DFT results

Task: estimate the WC result for cubic AgAl₇ [Fm-3m, no. 225].
Answer: electronic density of states near the Fermi level (within about 0.4 eV) 0.358 states/eV per atom

Q: What does HSE06+D3(BJ) give for a Br substitutional on Se (BrSe) in trigonal NbSn₄S₈Se₂ [P-3m1, no. 164] (sublattice concentration 1/6)?
A: The electronic density of states near the Fermi level (within about 0.4 eV) is 0.190 states/eV per atom.

Q: What does HSE06 give for monoclinic Au₃Ag₂Sn₂ [C2/m, no. 12]?
A: The electronic density of states near the Fermi level (within about 0.4 eV) is 0.264 states/eV per atom.

Task: estimate the r2SCAN result for orthorhombic ordered Mo₀.₂₅W₀.₇₅Pt [Fmm2, no. 42].
Answer: electronic density of states near the Fermi level (within about 0.4 eV) 0.572 states/eV per atom and energy of mixing ΔE_mix (reference states: MoPt and WPt, both in space group Pmma) -2.238 meV atom⁻¹